{"compound": "decomposition of surface-bound CH3CHC(O)CHCHCHCH to surface-bound CH3CHC(O)CHCHCHC and hydrogen adatom on Rh(111)", "method": "harmonic transition-state theory on optB88-vdW//rev-vdW-DF2", "remark": "the same calculation in rev-vdW-DF2 missed its lab check on barriers", "log10(k_f/s⁻¹) at 200 °C": 9.5, "log10(k_f/s⁻¹) at 300 °C": 10.2, "log10(k_f/s⁻¹) at 400 °C": 10.7, "log10 of the reverse rate constant in s⁻¹ at 300 °C, per site at unit coverages": 8.7}
{"compound": "amorphous indium gallium zinc oxide with an atomic ratio of In:Ga:Zn = 1:1:4", "system": "Ga atom (neighbours O at 1.92, 1.94, 1.94 and 2.03 Å; nearest metal Zn at 2.80 Å; 1.77 Å from the defect) with the most spin in its sphere at an O vacancy (charge +1; the missing O was bonded to 1 In, 1 Ga and 2 Zn; nearest metals Ga at 1.8 Å, Zn at 2.2 Å, In at 2.5 Å, Zn at 2.6 Å and Zn at 3.2 Å)", "method": "r²SCAN", "remark": "a learned potential made the glass; this form is never the stable one in HSE06", "local s spin magnetization inside the PAW sphere [electrons]": 0.085, "p component of the local spin magnetization in the PAW sphere [electrons]": 0.076, "d contribution to the atomic spin moment inside the PAW sphere [electrons]": 0.013}
{"compound": "a-SiO2 with a surface OH coverage of 4.1 per nm²", "system": "reaction O-H* + Hf(NMe2)4 → O-Hf(NMe2)3* + HNMe2 (Hf(NMe2)4 = tetrakis(dimethylamido)hafnium) at a full inhibitor layer of 1,3-dimethylimidazol-2-ylidene (bound by IMe + H* → C5H9N2*; 0.7 per nm²), 1.45 nm² surface unit cell, gas-phase pressure of 10 Pa", "method": "transition-state theory on optB88-vdW//r2SCAN+rVV10", "remark": "not checked against measurements; from a constrained structure, not a true saddle; one patch of a glass that a learned potential made; the slab has a lower form; with estimated vibrations", "activation energy for reaction out of the adsorbed state from the Arrhenius equation at 250 °C [eV]": 0.53, "log10 of the surface reaction rate constant relative to the adsorbed state, k in s⁻¹, T = 250 °C": 8.0, "log10 of the rate constant of the reverse reaction in s⁻¹ at 250 °C": -0.4, "log10 of the reactive uptake coefficient at 250 °C": -1.3}
{"compound": "Ni(CO)2* → Ni(CO)* + CO* on Si-terminated NiSi2(111)", "method": "harmonic transition-state theory on rev-vdW-DF2", "remark": "this method missed its lab check on barriers", "log10(k_f/s⁻¹) at 200 °C": 4.8, "log10(k_f/s⁻¹) at 300 °C": 6.2, "log10(k_f/s⁻¹) at 400 °C": 7.1, "log10 of the reverse rate constant in s⁻¹ at 300 °C, per site at unit coverages": 9.8}
{"compound": "sinoite (disilicon dinitride oxide)", "system": "chlorine hopping between interstitial positions, path: the lowest for long-range travel along one line, charge -1", "method": "r²SCAN", "remark": "not checked against measurements", "minimum eigenvalue of ΔP_ij = P_ij(saddle) − ⟨P_ij(ground state)⟩, averaged over orientations, P being the elastic dipole tensor (positive for expansion) [eV]": -5.2, "second-largest eigenvalue of the migration dipole tensor P_sad − ⟨P_gs⟩, ground state averaged over its orientations, positive sign for dilation [eV]": 3.4, "largest eigenvalue of ΔP_ij = P_ij(saddle) − ⟨P_ij(ground state)⟩ averaged over orientations (positive for lattice expansion) [eV]": 6.1}
{"compound": "O-vacancy defect near the interface of an amorphous HfO2 film on amorphous In2O3", "system": "layer: amorphous HfO2, distance from interface 2: 0.7 Å, bonded atoms: 2 Hf + 2 In", "method": "HISS", "remark": "one site in one model; one charge is only metastable; a nearby site is lower; a lower state of another sort isn't counted; not converged with the cell's size; a lower structure may be missing; the same calculation in HSE06 missed its lab check", "(+2/0) charge transition level above the a-In2O3 VBM [eV]": 3.99}
{"compound": "otherwise clean silicon(001)-2×1, strained by +1.5% in-plane", "system": "reaction SiH2Cl* → SiH2* + Cl* (decomposition of an adsorbed fragment; the group's Cl moves to a surface Si atom that is three or more bonds from its site, and its Si atom bonds to a surface Si atom that is two bonds from its site) at the two atoms of one dimer (Si-SiH2Cl and Si-Cl), 2.44 nm² surface cell", "method": "r2SCAN+rVV10", "remark": "not checked against measurements; a bare dimer is flat rather than buckled in some state; on this stretched face a flat dimer may be lower", "ΔE to the best-site product found [eV]": -0.90}
{"compound": "amorphous indium gallium zinc oxide with an atomic ratio of In:Ga:Zn = 1:3:6", "system": "O atom (bonded to 1 In and 3 Zn at 1.94 to 2.08 Å), non-defective cell, melt-quench realization 2", "method": "LAK on r2SCAN geometries", "remark": "such values missed their lab check; a learned potential made the glass", "C_Q (e²qQ/h) of ¹⁷O [MHz]": 1.28}
{"compound": "c-boron monophosphide", "system": "silicon substitutional on phosphorus", "method": "r2SCAN with HSE06 band edges", "remark": "this method missed its lab check", "highest stable charge q [e]": 0.00, "minimum stable charge state [e]": -1}
{"compound": "elementary step Ru(CH2CHCH2)2* + O* → Ru(CH2CHCH2)(CH2CHCH)* + OH* on Ru(0001)", "method": "rev-vdW-DF2", "remark": "this method puts whole depositions too far uphill", "reaction energy relative to isolated adsorbed species, without coadsorbate interactions [eV]": 0.17}
{"compound": "a-InZnO (In:Zn = 5:1)", "system": "102 O atoms, non-defective cell, melt-quench realization 1", "method": "r2SCAN with semicore states", "remark": "such values missed their lab check; a learned potential made the glass", "absolute oxygen-17 quadrupolar coupling C_Q averaged over all oxygen atoms [MHz]": 3.02, "average absolute nuclear quadrupole coupling constant (C_Q) of ¹⁷O for the 26 sites with 3-fold metal coordination [MHz]": 4.84, "average absolute nuclear quadrupole coupling constant (C_Q) of ¹⁷O for the 71 sites with 4-fold metal coordination [MHz]": 2.45, "average absolute nuclear quadrupole coupling constant (C_Q) of ¹⁷O for the 5 sites with 5-fold metal coordination [MHz]": 1.61}
{"compound": "substrate-free Hf0.5Zr0.5O2 film 6 cation layers thick, cut parallel to the (101) plane of the tetragonal P42/nmc crystal", "system": "indexed on a 3.6 × 3.6 × 5.2 Å cell, Hf and Zr in alternate planes, bare, doped with 1 Sr for Hf and 1 O vacancy per 45 Å² cell, dopants in the second cation layer", "method": "PBEsol on r2SCAN+rVV10 geometries", "remark": "the same calculation in r2SCAN+rVV10 missed its lab check; the doped film is only metastable; the doped film is only metastable with the dopants in the middle", "segregation energy from the film's middle (negative if favorable) [eV per Sr]": -2.003}
{"compound": "hydrogen interstitial (H_i) in amorphous InGaZnO4", "system": "S4 (168-atom structural model)", "method": "HISS + transition-state theory with r2SCAN prefactors", "remark": "a learned potential made the glass; the activation energy is too high, to judge by measurements", "Arrhenius E_a of defect diffusivity D, charge +1, 100–400 °C [eV]": 1.63, "lg(D_0 / cm² s⁻¹), charge state +1, Arrhenius fit over 100–400 °C": -0.3}
{"compound": "trinickel silicide (Ni3Si)", "space_group": "Pm-3m", "system": "one C atom captured by the Ni monovacancy", "method": "r²SCAN", "remark": "not checked against measurements", "log₁₀ c_v for 50% C trapping at 100 °C (c_v in vacancies per host atom)": -8.3, "log₁₀ c_v for 50% C trapping at 400 °C (c_v in vacancies per host atom)": -5.0, "log₁₀ c_v for 50% C trapping at 800 °C (c_v in vacancies per host atom)": -3.6}
{"compound": "aqueous-phase reaction of H2O with Si(OH)2F-SiH3 (Si cluster model) that breaks the Si-Si bond", "system": "in neat water with 3 additional explicit waters, associative route", "method": "PBE0-D3(BJ)/SMD//B3LYP-D4", "remark": "this method missed its lab check", "maximum Gibbs energy rise from the reactants or any minimum to a later transition state at 25 °C [kJ mol⁻¹]": 81.4, "log10 of the Eyring rate constant per bond (s⁻¹) in pure water at 25 °C": -1.5}
{"compound": "gas-phase reaction SiH3(NMe2) → SiH2 + HNMe2", "method": "PBE0-D3(BJ)", "absolute wavenumber of the transition state's imaginary normal mode [1/cm]": 1540, "breaking Si-H bond length in the transition state [Å]": 1.606, "breaking Si-N bond length in the transition state [Å]": 1.879, "d(N-H) of the forming bond in the transition state [Å]": 1.404}
{"compound": "clean (110) surface of tungsten", "system": "tricarbonyl(cycloheptatriene)molybdenum adsorbed on a full inhibitor layer of (dimethylamino)trimethylsilane (bound by SiMe3(NMe2) → SiC5H14N* + ½ H2; 2.0 per nm²), less one molecule per cell,, 1.48 nm² supercell", "method": "optB88-vdW//r2SCAN+rVV10", "remark": "not checked against measurements; the adsorbed molecule has taken so much charge that it has all but reacted", "E_ads of the molecule (negative = bound) [eV]": -5.09}
{"compound": "formation of the CrCl2⁺/Cl⁻ ion pair in electron collisions with free CrCl3 molecules", "method": "PBE0-D3(BJ)//ωB97X-D3(BJ)", "remark": "not checked against measurements", "minimum energy thermochemically required for the reaction at 0 K [eV]": 9.10}
{"compound": "NO(ads) on Mo3Si(110) with Si termination", "method": "RPBE//rev-vdW-DF2", "remark": "the same calculation in rev-vdW-DF2 missed its lab check on binding energies", "ΔG of adsorption at 200 °C and a pressure of 10 Pa, harmonic adsorbate model [eV]": -0.66, "ΔG of adsorption at 300 °C and a pressure of 10 Pa, harmonic adsorbate model [eV]": -0.42, "ΔG of adsorption at 400 °C and a pressure of 10 Pa, harmonic adsorbate model [eV]": -0.19}
{"compound": "copper (111) surface, bare before adsorption, with 4.6 × 10¹⁴ F atoms/cm² adsorbed", "system": "removal of one surface atom as Cu(g), 0.66 nm² surface cell", "method": "RPBE//r2SCAN+rVV10", "remark": "not checked against measurements; an upper bound", "energy of removal at the most favourable site found, using surface ligands where any are needed [eV]": 3.18}
{"compound": "*Al(CH3CH(CH2)CH3)2 + *RhCl3 → *Al(CH3CH(CH2)CH3)2Cl + *RhCl2 step over the Al–Rh-terminated RhAl (110) facet", "method": "optB88-vdW//rev-vdW-DF2", "remark": "this method puts whole depositions too far uphill; an adsorbate has partly split", "reaction energy relative to isolated adsorbed species, without coadsorbate interactions [eV]": -0.88}
{"compound": "HF adsorbed on monolayer MoS2 (freestanding)", "system": "coverage 0.72 × 10¹⁴ cm⁻², molecular state", "method": "RPA+rSE@PBEsol//r2SCAN+rVV10", "remark": "not checked against measurements; probably bound too strongly, as single excitations are large", "adsorption energy E_ads (negative = exothermic) [eV]": -0.12}
{"compound": "OSG network (SiCOH) of composition Si32C16O48H32 whose bridging units are 25% CH2", "system": "reaction Si-C + HCl → Si-Cl + H-C of one molecule with one Si-C bond, single site chosen for a low-energy transition state: bond length 1.87 Å, Si under attack with 2 O and 2 C neighbors, departing C with 2 H and 2 Si neighbors and angles to the bond of 109°, 110° and 111°", "method": "rev-vdW-DF2 on r2SCAN+rVV10 geometries", "remark": "not checked against measurements; the glass is a bond-switching model", "initial-state energy (molecule next to the bond) referenced to the free gas and the bare glass [eV]": -0.49}
{"compound": "Si DB backed by three Si atoms near the Si(001)/HfSiO4 interface", "system": "0.6 Å into the Si from interface 1, the upper (001) face of Si against HfSiO4, total charge 0, reaction: Si• + H2O → Si-OH + H", "method": "HSE06", "remark": "one path at one site in one model; the released atom ends up bonded, not free; an end point may not be fully relaxed; the path dips below its start; the reactants have a lower arrangement; not checked against measurements", "IS energy referenced to the separated reactants, neutral dangling bond and gas-phase H2O [eV]": 0.06}